First-principles data

Q: What does r²SCAN ΔSCF on r²SCAN+rVV10 geometries give for a surface Si atom (bonded to Si and 2 Ge, and to In of the adsorbate; 1.9 Å below the adsorbate-free surface's top heavy atom) beside reacted InMe3 (split into CH3ClIn (with Cl from the slab, on Si) and C2H6 (with no bond to the surface)) on Cl:Si0.5Ge0.5(100)-(2×1) with both atoms of every dimer singly Cl-terminated (coverage 0.82 per nm²) (remark: its lab check passed, but had no case like this; one random arrangement of the alloy; other products may be lower)?
A: The core-level Si 2p3/2 binding energy (from the vacuum level of the adsorbate-free surface, calibrated to one measured line) is 105.10 eV, the core-level Si 2p3/2 binding-energy shift (relative to the substrate's own line) is -0.21 eV, the initial-state part of the Si 2p3/2 shift (relative to the substrate's own line) is -0.17 eV and the final-state (screening) part of the Si 2p3/2 shift (relative to the substrate's own line) is -0.04 eV.

Q: What does transition-state theory on ωB97M-V//r²SCAN+rVV10 give for the ligand transfer F* + SiCl3(CH3) → Cl* + SiFCl2(CH3), which hands Cl to a top Li atom (originally bonded to 5 F) on LiF(100) (1.18 nm² cell) (remark: r2SCAN+rVV10 missed its lab check on barriers; a lower path may exist; the products lie above the transition state)?
A: The log10 of the rate of crossing the barrier in s⁻¹ (from the gas at 1 Torr, per free site, 150 °C) is -6.0, the log10 of the rate of crossing the barrier in s⁻¹ (from the gas at 1 Torr, per free site, 250 °C) is -4.6, the log10 of the rate of crossing the barrier in s⁻¹ (from the gas at 1 Torr, per free site, 350 °C) is -3.7, the log10 of the rate constant of crossing the barrier in s⁻¹ (from the adsorbed state, 150 °C) is 1.4, the log10 of the rate constant of crossing the barrier in s⁻¹ (from the adsorbed state, 250 °C) is 3.5 and the log10 of the rate constant of crossing the barrier in s⁻¹ (from the adsorbed state, 350 °C) is 4.9.

Q: What does GGA-PBEsol give for the band of the Hf-O stretch of O bonded to three Hf and Si (one mode per cell) at the reacting site after the step O-H* + SiCl4 → O-SiCl3* + HCl on hydroxylated monoclinic HfO2(-111), with 2.3 terminal OH and 2.3 bridging OH per nm² (1.3 nm² cell) (remark: such values missed their lab check in r2SCAN+rVV10; the product may have lower forms; less sure, as it couples to atoms that were held)?
A: The harmonic wavenumber is 448 cm-1.

Task: estimate the r²SCAN on HSE06 geometries result for substitutional gallium on the silicon site complexed with substitutional sulfur on the oxygen site in α-quartz SiO2 (charge +2, spin 1/2, about C1 symmetry, nucleus: O with 2 Si at 1.60 to 1.64 Å, 2.99 Å from the atom with the most spin) (remark: in a test radical the isotropic part was over 25% off the all-electron value).
Answer: isotropic ¹⁷O hyperfine coupling a -11.5 MHz and axial ¹⁷O hyperfine coupling b (A∥ = a + 2b) -2.38 MHz

Task: estimate the HSE06 ΔSCF on r²SCAN geometries result for substitutional boron on the magnesium site complexed with substitutional boron on the magnesium site in MgO (charge 0, atom: B with 3 O at 1.49 to 1.62 Å, 1 B at 1.61 Å and 3 Mg at 2.47 to 2.51 Å, part of the defect) (remark: such values missed their lab check, which had only other elements).
Answer: core-level B 1s binding-energy shift (relative to B on Mg's site at charge +1) -3.37 eV

Task: estimate the HSE06 result for an H interstitial near the Al2O3/Al0.25Ga0.75N(0001) interface (5.0 Å into the Al0.25Ga0.75N from interface 2, the N face, (000-1), of Al0.25Ga0.75N against Al2O3, bonded to 1 N at charge +1, bonded to 1 Al + 2 Ga at charge -1, Fermi level at the VBM of Al0.25Ga0.75N, against H2 molecules) (remark: one site in one model; not checked against measurements).
Answer: formation energy (charge +1) -0.93 eV, formation energy (charge 0) 2.97 eV and formation energy (charge -1) 5.04 eV

Task: estimate the HISS result for near-interfacial Ag_i defect in an a-HfO2/a-InGaZn4O7 stack (3.7 Å into the amorphous InGaZn4O7 from interface 2, bonded to 4 O at charge +5, bonded to 3 O + 3 Zn at charge +1) (remark: one site in one model; includes a wider rearrangement of the stack; involves a charge at which the stack's own anions bond to each other; the defect moves or rebonds away from this site; not converged with the cell's size; its depth differs with its charge).
Answer: transition level above valence band of amorphous InGaZn4O7 (+5/+3) 1.18 eV

Task: estimate the r²SCAN result for substitutional fluorine on the nitrogen site complexed with substitutional scandium on the gallium site in GaN (charge +2, atom: F with 1 Sc at 2.09 Å and 3 Ga at 2.19 to 2.31 Å, part of the defect).
Answer: Bader charge of F (ground state) -0.83 e

Task: estimate the rev-vdW-DF2 result for Al(CH3)3 adsorbed on Mo(321) with a precoverage of 7.2 CH3 nm⁻² (1.11 nm² cell) (remark: it may split as it lands; the search may have missed a lower arrangement of the layer).
Answer: net Bader charge on the adsorbate -0.03 e, work function change on adsorption 0.35 eV and highest harmonic wavenumber of the adsorbate 2997 cm-1

Q: What does r²SCAN give for substitutional hafnium on the silicon site complexed with substitutional phosphorus on the silicon site in beta-Si3N4 [P63/m] (charge -3, atom: P with 2 N at 1.83 to 1.84 Å, part of the defect)?
A: The Bader charge of P (ground state) is 0.65 e.

Q: What does HSE06 (partly with r²SCAN force constants) + T-matrix and Boltzmann transport give for rhodium on a lattice site in Si (neutral, 1 unpaired electron, 1e20 defects/cm³) (remark: the same calculation in r2SCAN missed its lab check; leaves out scattering by the defect's spin or reorientation; rough, as its electronic state depends on the k-points)?
A: The lattice thermal conductivity at 300 K (free paths limited by boundaries to 20 nm) is 12.5 W/(m K), the lattice thermal conductivity at 300 K (free paths limited by boundaries to 100 nm) is 22.2 W/(m K) and the lattice thermal conductivity at 300 K (free paths limited by boundaries to 1000 nm) is 29.1 W/(m K).

Q: What does LAK on r²SCAN geometries give for an O atom (bonded to 1 In and 2 Zn; to 1 In, 1 Ga and 2 Zn without the defect; 2.60 Å from the defect) at interstitial H (charge +1; as a hydroxyl; nearest metals Zn at 2.3 Å, Ga at 2.5 Å, Zn at 2.5 Å, In at 2.7 Å and Ga at 2.9 Å) in amorphous multicomponent oxide with In, Ga and Zn cations in a mole ratio of 2:1:2 (remark: such values missed their lab check; a learned potential made the glass)?
A: The quadrupole coupling C_Q of ¹⁷O is -2.59 MHz.

Task: estimate the RPBE//rev-vdW-DF2 result for Hf(N(CH3)2)2(NH3)* → Hf(N(CH3)2)2* + NH3* on Hf/N-terminated HfN(100) (remark: this method puts whole depositions too far uphill).
Answer: reaction energy (each species adsorbed separately) 0.00 eV

Task: estimate the HSE06 result for Cd on Mg's site in MgZn3Se4 [P-43m] (an ordered alloy).
Answer: only stable charge 0.00 e

Q: What does r²SCAN give for an In atom (bonded to 4 O and 1 H; to 4 O without the defect; 1.81 Å from the defect) at an O vacancy with one H 3.5 Å away (charge -1; as H on metal; the missing O was bonded to 3 In and 1 Ga; the metals nearest to the vacant site are In at 1.6 Å, In at 1.8 Å, In at 2.2 Å, Zn at 3.5 Å and Ga at 3.6 Å) in glassy InGaZnO4 (remark: not checked against measurements; a learned potential made the glass; metals trap two of the electrons, and in HSE06 such forms are almost never as stable as charge +1; without the cell's charged background, about 0.2 eV higher per unit of positive charge; with the core hole its sign may differ)?
A: The initial-state In 1s binding-energy shift (relative to its element's mean in the defect-free film) is -0.13 eV and the initial-state In 1s binding-energy shift (relative to the same atom without the defect) is -0.01 eV.

Task: estimate the r²SCAN-D4/SMD//B3LYP-D4 result for the aqueous cleavage of the Y-O bond of YCl2(H2O)-OY(OH)2(H2O) (a cluster model of Y2O3) by H2O2 (keeping its O-O bond) (3 further explicit waters, etchant at 1 mol/L, a path on which the metal first binds the new group) (remark: this method missed its lab check; the metal has fewer neighbors than in many solids, so may react far more easily than its film; the metal may hold too few waters; ωB97M-V's barriers on metals are below measured ones; forms with a further bridge, which can be much lower, were left out).
Answer: Gibbs energy barrier at 25 °C (largest rise from the reactants or any minimum reached first) 33.9 kJ/mol and log10 of the Eyring rate per bond in s⁻¹ (25 °C, 1 mol/L of etchant) 6.9

Task: estimate the r²SCAN with HSE06 band edges result for gold at an interstitial site in cubic Dy2O3 (remark: a lower state may be missing; the carriers may be the host's own; an unsure finite-size correction).
Answer: zero phonon line (electron capture at charge +3) 4.25 eV, relaxation energy (electron capture at charge +3) 1.31 eV, mean phonon energy (electron capture at charge +3) 63 meV, lower bound on the Huang Rhys factor (electron capture at charge +3) 20.8, classical barrier to nonradiative capture (electron capture at charge +3) 1.65 eV and emission width at 300 K (electron capture at charge +3) 0.74 eV

Task: estimate the r²SCAN result for an O vacancy near the interface of Si4O5N2 on Si(001) (4.8 Å into the amorphous Si4O5N2 from interface 2, at a site bonded to 2 Si) (remark: one site in one model; shallow levels aren't counted).
Answer: stable charge across the gap of Si 0.00 e

Task: estimate the optB88-vdW//rev-vdW-DF2 result for the reaction MoF6* + SiI3* → MoF5* + SiFI3* on Si-terminated hexagonal MoSi2(10-11) (remark: the same calculation in rev-vdW-DF2 missed its lab check; the surface itself rearranges; an adsorbate has partly split; a much lower path may exist; only an estimate, as no saddle converged; further bonds break past the saddle).
Answer: activation barrier from the separately adsorbed reactants 1.79 eV

Q: What does HSE06 at r²SCAN's lattice give for substitutional magnesium on the gallium site complexed with substitutional silicon on the gallium site in GaAs (charge 0, Cs symmetry, local vibrational mode: the highest of 6)?
A: The harmonic wavenumber (64-site cell, one k-point) is 401 cm-1.

Q: What does RPBE give for Ag at the coincidence interface of Cu(111) with O-terminated α-Al2O3(0001) (one solute atom per 0.72 nm², matched at 13:4 surface cells, rotated by 13.9°, Al2O3 strained by -4.2% and -4.2%) (remark: the same calculation in r2SCAN missed its lab check; an idealized interface, with no sites tried inside the Al2O3; the host has moments that may be an artifact; the conductor would break within itself first; the fracture surfaces are metastable; the bare oxygen-rich face may have a lower form)?
A: The Rice-Wang change in the work of separation per solute atom (negative if embrittling) (solute on the Cu fracture surface) is -0.70 eV.

Task: estimate the r²SCAN result for P replacing one Si atom near the interface of the HfSiO4/Si(001) stack after H addition (3.2 Å into the Si from interface 1, the upper (001) face of Si against HfSiO4) (remark: one site in one model; its depth differs with its charge; not checked against measurements).
Answer: binding energy (positive if bound) relative to a free H atom (charge +1 before and after) 1.04 eV and binding energy (positive if bound) relative to a free H atom (Fermi level at the VBM of Si) 2.14 eV

Task: estimate the HSE06 on r²SCAN+rVV10 geometries result for antipolar orthorhombic (Pbca) Hf0.75Zr0.25O2 with Ti on 3.12% of the cation sites (stress-free, one quasi-random Hf23Zr8TiO64 cell) (remark: not checked against measurements).
Answer: energy relative to the polar Pca21 phase -10.7 meV per formula unit

Task: estimate the rev-vdW-DF2 result for an ordered monolayer of the phosphonic acid C8H19O3P (R-PO(OH)2 → RPO3* + H2, R = octyl) on bare NiAl(110) (4.33 molecules per nm², 1 per cell).
Answer: number of gauche bonds in the tails 0 per cell, mean number of bonds to the surface 4 per molecule, mean bond length from the molecule's O to the surface's Al 1.90 Å and bond length from the molecule's O to the surface's Ni 2.08 Å

Q: What does harmonic transition-state theory on rev-vdW-DF2 give for the reaction Cu(hfac)(cod)* → Cu(cyclo[CH2CH2CHCHCH2CHCHCH])(hfac)* + H* on Al-terminated θ-CuAl2(001) precovered with 21.9 Cu per nm² (1.83 nm² cell, cod: 1,5-cyclooctadiene, hfac: hexafluoroacetylacetonate) (remark: this method missed its lab check on clean surfaces' barriers; the surface itself rearranges; the layer rearranges into a lower form than its reference; an adsorbed state may be short-lived; it may split as it lands; the barrier may be far too high, as the path may not begin at the reactant's lowest pose; counts from the reactant's rearranged layer; the top may be too high, as its layer is in a higher form than the reactant's; the layer is metastable; may be too fast, as any rise to the separated fragments isn't counted)?
A: The log10 of the forward rate constant in s⁻¹ (200 °C) is 2.9, the log10 of the forward rate constant in s⁻¹ (300 °C) is 4.6 and the log10 of the forward rate constant in s⁻¹ (400 °C) is 5.8.

Q: What does r²SCAN give for the 8 non-hydroxyl O atoms (those within 4 Å of the defect) at interstitial H (charge -1; as a hydroxyl; nearest metals Zn at 2.5 Å, Zn at 2.7 Å, In at 2.7 Å, In at 3.0 Å and In at 3.0 Å) in In-Zn-O in the amorphous phase (In:Zn at. ratio 2:1) (remark: not checked against measurements; a learned potential made the glass; the structure isn't a minimum in HSE06; it may ionize in a larger cell; metals trap two of the electrons, and in HSE06 such forms are almost never as stable as charge +1; includes a lasting rearrangement of the glass; without the cell's charged background, about 0.2 eV higher per unit of positive charge)?
A: The mean initial-state O 1s binding-energy shift (relative to the same atoms without the defect) is 0.17 eV.

Task: estimate the DD-RSH-CAM result for substitutional gadolinium on the antimony site in stibnite Sb2S3 [Pnma] (on the 4c site with 5 S neighbours at a mean 2.70 Å) (remark: this charge state isn't settled).
Answer: distance from the Gd atom to its nearest neighbour, S (charge +2) 2.73 Å, displacement of the Gd atom from the lattice site (charge +2) 0.92 Å, distance from the Gd atom to its nearest neighbour, S (charge 0) 2.81 Å, displacement of the Gd atom from the lattice site (charge 0) 0.51 Å, distance from the Gd atom to its nearest neighbour, S (charge -2) 2.67 Å and displacement of the Gd atom from the lattice site (charge -2) 0.35 Å

Task: estimate the r²SCAN result for vacancy-assisted yttrium migration in orthorhombic IrSi [Pnma] (on Ir's site, paired with a vacancy of Ir, axes b < a < c) (remark: this method missed its lab check; the whole cell distorts, so it may depend on the cell's size; an upper bound).
Answer: activation energy of diffusion at a fixed vacancy concentration 1.66 eV

Task: estimate the ωB97X-D3(BJ) result for the TS of the ligand exchange Co(CH2CHCH2)(CO)3(g) + SiH(CH3)3(g) → CoH(CO)3(g) + Si(CH2CHCH2)(CH3)3(g) (singlet path).
Answer: Si-C distance (forming bond) 2.16 Å and Si-C Mayer bond order (forming bond) 0.59

Q: What does r²SCAN+rVV10 give for a C atom (in a molecule with no bond to the surface; bonded to 3 H and C) of intact adsorbed HexSH on Ru(0001) fully covered with fcc-site H (coverage 0.99 per nm²)?
A: The bond length C-H is 1.09 Å, the bond length C-C is 1.52 Å and the height above the adsorbate-free surface's top heavy atom is 4.0 Å.

Task: estimate the HSE06 result for substitutional palladium on the zinc site in ZnO (charge +2, spin 1, about C3v symmetry, nucleus: O with 1 Pd at 2.01 Å and 3 Zn at 2.05 Å, 2.01 Å from the atom with the most spin).
Answer: principal ¹⁷O hyperfine value (smallest in size) 2.57 MHz, principal ¹⁷O hyperfine value (middle in size) -4.78 MHz, principal ¹⁷O hyperfine value (largest in size) -4.78 MHz and core-polarization part of the isotropic ¹⁷O hyperfine coupling 0.18 MHz

Q: What does r²SCAN give for substitutional ruthenium on the titanium site in rutile TiO2 [P42/mnm] (net spin 2 μB at charge +2 and 3 μB at charge +1) (remark: depends on the cell's size; from an extrapolated curve; such values missed their lab check)?
A: The relaxation energy (charge +2, from the geometry of charge +1) is 0.52 eV and the Huang Rhys factor (charge +2, from the geometry of charge +1) is 11.